Computed values

Task: estimate the MACE-MPA-0 (machine-learned potential) result for wolframite-type scandium orthoniobate.
Answer: formation energy -3.2 eV atom⁻¹

Q: What does r2SCAN+rVV10 give for ScInGaCrO<sub>6</sub> (space group No. 146)?
A: The formation energy is -2.6 eV atom⁻¹.

Task: estimate the AM05 result for Cu<sub>8</sub>Ga (space group No. 139) (remark: doubtful: it includes the strain energy of another functional's geometry).
Answer: formation energy -0.1 eV atom⁻¹

Q: What does HSE06 give for Co<sub>3</sub>Ni<sub>3</sub>Cu (space group No. 8) (remark: doubtful: it includes the strain energy of another functional's geometry)?
A: The formation energy is -0.1 eV atom⁻¹.

Task: estimate the PET-OMAD-S+D3(BJ) (machine-learned potential) result for KBiSTe (space group No. 8).
Answer: formation energy -0.7 eV atom⁻¹

Task: estimate the PBEsol result for Ag<sub>3</sub>Sn (space group No. 194).
Answer: formation energy 0.0 eV atom⁻¹
In experiments on Ag3Sn (Pmmn), the formation enthalpy is -16.8 kJ/mol (298 K).

Q: What does PBEsol give for InGa<sub>3</sub>BP<sub>5</sub> (space group No. 160)?
A: The formation energy is -0.2 eV atom⁻¹.

Task: estimate the LDA result for NaBa<sub>4</sub>Ta<sub>3</sub>O<sub>12</sub> (space group No. 229) (remark: doubtful: it includes the strain energy of another functional's geometry).
Answer: formation energy -3.3 eV atom⁻¹

Task: estimate the PBEsol result for Cd<sub>4</sub>ZnO<sub>5</sub> (space group No. 160).
Answer: formation energy -1.1 eV atom⁻¹

Q: What does PET-MAD-S 1.6 (machine-learned potential) give for Cd<sub>3</sub>BeS<sub>2</sub>Te<sub>2</sub> (space group No. 25)?
A: The formation energy is -0.6 eV atom⁻¹.

Q: What does r2SCAN give for LiCe2RuO6 (space group C2/m) (remark: doubtful: it includes the strain energy of another functional's geometry)?
A: The formation energy is -2.8 eV atom⁻¹.

Task: estimate the LDA result for Nb<sub>2</sub>Ni<sub>5</sub>Pd<sub>5</sub> (space group No. 47) (remark: doubtful: it includes the strain energy of another functional's geometry).
Answer: formation energy -0.2 eV atom⁻¹